First-principles data

[ωB97X-D3(BJ)] transition state of the gas-phase ligand exchange Ni(acac)2 + BH3 → NiH(acac) + BH2OC(CH3)(CHC(CH3)(O)), triplet path, step 2 of 2; acac: acetylacetonate: magnitude of the imaginary wavenumber = 469 cm⁻¹, length of the additional Ni-B bond between the two reactants = 2.43 angstrom, Mayer bond order of the extra nickel–boron bond connecting the two reactant fragments = 0.22, net charge of the first reactant fragment from Hirshfeld population analysis = 0.14 e, net spin population on the first reactant fragment = 1.83
[ωB97X-D3(BJ)] the transition state of the gas-phase reaction MoOCl4 + Si(CH3)(OSiH3)3 → MoO(CH3)Cl3 + SiCl(OSiH3)3, singlet path; second reactant: a molecular model of a methyl; surface modeled: a low-k organosilicate: magnitude of the imaginary wavenumber = 107 cm⁻¹, net charge of the first reactant fragment from Hirshfeld population analysis = -0.13 e
[ωB97X-V] transition state of the gas-phase reaction MoOF4 + Si(OH)(CH3)(OSiH3)2 → MoO(OSi(CH3)(OSiH3)2)F3 + HF, singlet path; second reactant: a molecular model of a silanol beside a methyl; surface modeled: a low-k organosilicate: magnitude of the imaginary wavenumber = 697 cm⁻¹, net charge of the first reactant fragment from Hirshfeld population analysis = -0.04 e
[ωB97X-D3(BJ)] transition state of the gas-phase oxygen transfer Rh(acac) + N2O → RhO(acac) + N2, triplet path; acac: acetylacetonate: magnitude of the imaginary wavenumber = 57 cm⁻¹, length of the additional Rh-N bond between the two reactants = 2.02 angstrom, Mayer bond order of the extra rhodium–nitrogen bond connecting the two reactant fragments = 0.66, net charge of the first reactant fragment from Hirshfeld population analysis = 0.38 e, net spin population on the first reactant fragment = 1.21
[ωB97X-D3(BJ)] the transition state of the gas-phase reaction Ru(dmbd)(CO)2 + Si(NH2)(OSiH3)3 → RuH(NHSi(OSiH3)3)(dmbd)(CO)2, singlet path; second reactant: a molecular model of an amino group on oxide; surface modeled: silicon oxynitride; dmbd: 2,3-dimethylbutadiene: magnitude of the imaginary wavenumber = 1094 cm⁻¹, net charge of the first reactant fragment from Hirshfeld population analysis = 0.28 e
[ωB97X-D3(BJ)] TS for the gas-phase reaction of HfI₄ with cyclo[NHSiH₂NHSiH₂] to give Hf(NHSiH₂NHSiH₂I)I₃, singlet path; second reactant: a molecular model of a silazane ring of two Si; surface modeled: silicon nitride: magnitude of the imaginary wavenumber = 110 cm⁻¹, net charge of the first reactant fragment from Hirshfeld population analysis = -0.02 e
[ωB97X-D3(BJ)] gas-phase insertion TS for SiHCl₃ + SiCl₂ → SiHCl₂SiCl₃, on the singlet potential energy surface: magnitude of the imaginary wavenumber = 228 cm⁻¹, net charge of the first reactant fragment from Hirshfeld population analysis = -0.03 e
[ωB97X-D3(BJ)] the transition state of the gas-phase silylation Pt(CH3)2(cod) + Si2H6 → Pt(SiH3)(CH3)(cod) + SiH3CH3, singlet path, step 1 of 2; cod: 1,5-cyclooctadiene: magnitude of the imaginary wavenumber = 171 cm⁻¹, length of the additional Pt-Si bond between the two reactants = 2.87 angstrom, Mayer bond order of the extra platinum–silicon bond connecting the two reactant fragments = 0.20, net charge of the first reactant fragment from Hirshfeld population analysis = 0.15 e
[ωB97X-D3(BJ)] the transition state of the gas-phase insertion MoO2Cl2 + SiF2 → MoO2(SiClF2)Cl, singlet path: magnitude of the imaginary wavenumber = 37 cm⁻¹, net charge of the first reactant fragment from Hirshfeld population analysis = -0.05 e
[ωB97X-D3(BJ)] TS of the addition channel leading to VH(BH₂O)Cl₃ in the gas-phase reaction of VOCl₃ with BH₃, spin multiplicity 1, reaction step 2/2: magnitude of the imaginary wavenumber = 124 cm⁻¹, net charge of the first reactant fragment from Hirshfeld population analysis = -0.14 e
[ωB97X-D3(BJ)] TS(Ti(CH₃)Cl₃ + Si₂H₆ → Ti(SiH₃)(CH₃)Cl₂ + SiH₃Cl, gas-phase silylation), on the singlet potential energy surface: magnitude of the imaginary wavenumber = 308 cm⁻¹, length of the additional Ti-Si bond between the two reactants = 3.07 angstrom, Mayer bond order of the extra titanium–silicon bond connecting the two reactant fragments = 0.20, net charge of the first reactant fragment from Hirshfeld population analysis = -0.09 e
[ωB97X-D3(BJ)] transition state of the gas-phase ligand exchange Ni(CH2CHCH2)Cp + SiH2Cl2 → NiCpCl + SiH2ClCH2CHCH2, on the singlet potential energy surface (remark: spin-contaminated): magnitude of the imaginary wavenumber = 123 cm⁻¹, length of the additional Ni-Si bond between the two reactants = 2.33 angstrom, Mayer bond order of the extra nickel–silicon bond connecting the two reactant fragments = 0.42, net charge of the first reactant fragment from Hirshfeld population analysis = 0.26 e, magnitude of the net spin population on the first reactant's atoms = 0.03
[ωB97X-D3(BJ)] the transition state of the gas-phase insertion VOCl3 + SiH2 → VO(SiH2Cl)Cl2, singlet path: magnitude of the imaginary wavenumber = 145 cm⁻¹, net charge of the first reactant fragment from Hirshfeld population analysis = 0.20 e
[ωB97X-D3(BJ)] first-order saddle point along the gas-phase abstraction path from GeCl₄ + SiH₃ to GeCl₃ + SiH₃Cl, doublet pathway: magnitude of the imaginary wavenumber = 376 cm⁻¹, length of the additional Ge-Si bond between the two reactants = 4.82 angstrom, Mayer bond order of the extra germanium–silicon bond connecting the two reactant fragments = 0.12, net charge of the first reactant fragment from Hirshfeld population analysis = -0.09 e, net spin population on the first reactant fragment = 0.43
[ωB97X-D3(BJ)] the transition state of the gas-phase protolysis CoCp(CO)2 + HI → CoI(CO)2 + CpH, triplet path: magnitude of the imaginary wavenumber = 198 cm⁻¹, net charge of the first reactant fragment from Hirshfeld population analysis = -0.04 e, net spin population on the first reactant fragment = 1.96
[ωB97X-D3(BJ)] transition state of the gas-phase addition Mo((CH3)3CN)2(N(CH3)2)2 + H2 → MoH((CH3)3CNH)((CH3)3CN)(N(CH3)2)2, on the singlet potential energy surface: magnitude of the imaginary wavenumber = 1578 cm⁻¹, length of the additional Mo-H bond between the two reactants = 2.01 angstrom, Mayer bond order of the extra molybdenum–hydrogen bond connecting the two reactant fragments = 0.24, net charge of the first reactant fragment from Hirshfeld population analysis = 0.10 e
[ωB97X-D3(BJ)] transition state of the gas-phase reaction Hf(N(CH3)2)3Cp + SiH3NHSiH3 → Hf(N(SiH3)2)(N(CH3)2)3 + CpH, singlet path; second reactant: a molecular model of an imide bridge; surface modeled: silicon nitride: magnitude of the imaginary wavenumber = 1236 cm⁻¹, length of the additional Hf-Si bond between the two reactants = 3.04 angstrom, Mayer bond order of the extra hafnium–silicon bond connecting the two reactant fragments = 0.16, net charge of the first reactant fragment from Hirshfeld population analysis = 0.08 e
[ωB97X-D3(BJ)] the transition state of the gas-phase reaction HfCpCl3 + SiH3OSiOSiH3 → Hf(SiCl(OSiH3)2)CpCl2, singlet path, step 2 of 2; second reactant: a molecular model of a twofold Si, which is a silylene; surface modeled: silica (remark: another of the model's groups binds in the highest saddle, which may lie too low): magnitude of the imaginary wavenumber = 71 cm⁻¹, net charge of the first reactant fragment from Hirshfeld population analysis = 0.02 e
[ωB97X-D3(BJ)] transition state of the gas-phase reaction Ti(N(CH3)2)4 + Si(NH2)4 → Ti(NHSi(NH2)3)(N(CH3)2)3 + HN(CH3)2, singlet path; second reactant: a molecular model of an amino group; surface modeled: silicon nitride (remark: another of the model's groups binds in the highest saddle, which may lie too low): magnitude of the imaginary wavenumber = 1229 cm⁻¹, length of the additional Ti-N bond between the two reactants = 2.31 angstrom, Mayer bond order of the extra titanium–nitrogen bond connecting the two reactant fragments = 0.45, net charge of the first reactant fragment from Hirshfeld population analysis = -0.13 e
[ωB97X-D3(BJ)] transition state of the gas-phase ligand exchange Ir(acac)(CO)2 + SiH2I2 → IrI(CO)2 + SiH2IOC(CH3)(CHC(CH3)(O)), singlet path, step 2 of 2; acac: acetylacetonate: magnitude of the imaginary wavenumber = 117 cm⁻¹, net charge of the first reactant fragment from Hirshfeld population analysis = 0.09 e
[ωB97X-D3(BJ)] TS of the protolysis MoBr₄(g) + HI(g) → MoBr₃I(g) + HBr(g), along the triplet reaction coordinate: magnitude of the imaginary wavenumber = 114 cm⁻¹, net charge of the first reactant fragment from Hirshfeld population analysis = 0.11 e, net spin population on the first reactant fragment = 1.88
[ωB97X-D3(BJ)] gas-phase TS connecting the reactants MoOF₄ and SiH(NH₂)₃ with the products MoH(O)F₃ and SiF(NH₂)₃, singlet path; second reactant: a molecular model of a hydride on nitride; surface modeled: silicon nitride (remark: another of the model's groups binds in the highest saddle, which may lie too low): magnitude of the imaginary wavenumber = 136 cm⁻¹, length of the additional Mo-Si bond between the two reactants = 2.78 angstrom, Mayer bond order of the extra molybdenum–silicon bond connecting the two reactant fragments = 0.25, length of the additional Mo-N bond between the two reactants = 2.28 angstrom, Mayer bond order of the extra molybdenum–nitrogen bond connecting the two reactant fragments = 0.51, net charge of the first reactant fragment from Hirshfeld population analysis = -0.28 e
[ωB97X-D3(BJ)] the transition state of the gas-phase oxidative addition Ru(Me-amd)2(CO) + HCl → RuH(Me-amd)2Cl(CO), singlet path, step 1 of 2; Me-amd: N,N'-dimethylacetamidinate: magnitude of the imaginary wavenumber = 473 cm⁻¹, net charge of the first reactant fragment from Hirshfeld population analysis = -0.11 e
[ωB97X-D3(BJ)] transition state of the gas-phase oxygen transfer MoCl4 + N2O → MoOCl4 + N2, along the triplet reaction coordinate: magnitude of the imaginary wavenumber = 800 cm⁻¹, net charge of the first reactant fragment from Hirshfeld population analysis = 0.15 e, net spin population on the first reactant fragment = 1.24
[ωB97X-D3(BJ)] transition state of the gas-phase reaction Mo(MeCp)(CO)(NO) + SiH3OH → MoH(OSiH3)(MeCp)(CO)(NO), singlet path; second reactant: a molecular model of a lone silanol, in its smallest model; surface modeled: silica: magnitude of the imaginary wavenumber = 1342 cm⁻¹, length of the additional C-H bond between the two reactants = 1.72 angstrom, Mayer bond order of the extra carbon–hydrogen bond connecting the two reactant fragments = 0.22, net charge of the first reactant fragment from Hirshfeld population analysis = 0.19 e
[ωB97X-V] transition state of the gas-phase abstraction Ni(tmeda)Cl2 + SiH3 → Ni(tmeda)Cl + SiH3Cl, doublet path; tmeda: tetramethylethylenediamine: magnitude of the imaginary wavenumber = 96 cm⁻¹, length of the additional Ni-Si bond between the two reactants = 2.48 angstrom, Mayer bond order of the extra nickel–silicon bond connecting the two reactant fragments = 0.43, net charge of the first reactant fragment from Hirshfeld population analysis = -0.04 e, net spin population on the first reactant fragment = 1.06
[ωB97X-D3(BJ)] transition state for HfI₄ + Si(OOH)(OSiH₃)₃ → Hf(OOSi(OSiH₃)₃)I3 + HI in the gas phase, singlet path; second reactant: a molecular model of a hydroperoxide; surface modeled: silica (remark: another of the model's groups binds in the highest saddle, which may lie too low): magnitude of the imaginary wavenumber = 557 cm⁻¹, length of the additional Hf-O bond between the two reactants = 2.15 angstrom, Mayer bond order of the extra hafnium–oxygen bond connecting the two reactant fragments = 0.41, net charge of the first reactant fragment from Hirshfeld population analysis = 0.04 e
[ωB97X-D3(BJ)] transition state of the gas-phase reaction CoCp(CO)2 + SiCl(OSiH3)3 → CoCl(CO)2 + Si(OSiH3)3(cyclo[CHCHCHCHCH]), singlet path; second reactant: a molecular model of a chloride; surface modeled: silica: magnitude of the imaginary wavenumber = 72 cm⁻¹, net charge of the first reactant fragment from Hirshfeld population analysis = 0.49 e
[ωB97X-D3(BJ)] the transition state of the gas-phase addition MoO2I2 + HCHO → Mo(HCOO)(OH)I2, singlet path, step 1 of 2: magnitude of the imaginary wavenumber = 422 cm⁻¹, length of the additional Mo-O bond between the two reactants = 2.15 angstrom, Mayer bond order of the extra molybdenum–oxygen bond connecting the two reactant fragments = 0.52, length of the additional O-C bond between the two reactants = 1.87 angstrom, Mayer bond order of the extra oxygen–carbon bond connecting the two reactant fragments = 0.36, net charge of the first reactant fragment from Hirshfeld population analysis = -0.04 e
[ωB97X-D3(BJ)] transition state of the gas-phase reaction CoCp(CO)2 + SiH(NH2)3 → CoH(CO)2 + Si(NH2)3(cyclo[CHCHCHCHCH]), triplet path; second reactant: a molecular model of a hydride on nitride; surface modeled: silicon nitride (remark: another of the model's groups binds in the highest saddle, which may lie too low): magnitude of the imaginary wavenumber = 55 cm⁻¹, length of the additional Co-N bond between the two reactants = 2.14 angstrom, Mayer bond order of the extra cobalt–nitrogen bond connecting the two reactant fragments = 0.36, length of the additional Co-Si bond between the two reactants = 2.58 angstrom, Mayer bond order of the extra cobalt–silicon bond connecting the two reactant fragments = 0.24, length of the additional C-Si bond between the two reactants = 2.68 angstrom
[ωB97X-D3(BJ)] gas-phase ligand-exchange TS for CuCl + SiH₂I₂ → CuI + SiH₂ClI, on the singlet potential energy surface: magnitude of the imaginary wavenumber = 85 cm⁻¹, length of the additional Cu-Si bond between the two reactants = 2.36 angstrom, Mayer bond order of the extra copper–silicon bond connecting the two reactant fragments = 0.51, net charge of the first reactant fragment from Hirshfeld population analysis = 0.11 e
[ωB97X-D3(BJ)] transition state of the gas-phase reaction Hf(MeCp)2(CH3)2 + SiH3NHSiH3 → Hf(N(SiH3)2)(MeCp)(CH3)2 + MeCpH, singlet path; second reactant: a molecular model of an imide bridge; surface modeled: silicon nitride; MeCpH: 1-methylcyclopentadiene: magnitude of the imaginary wavenumber = 1311 cm⁻¹, net charge of the first reactant fragment from Hirshfeld population analysis = 0.10 e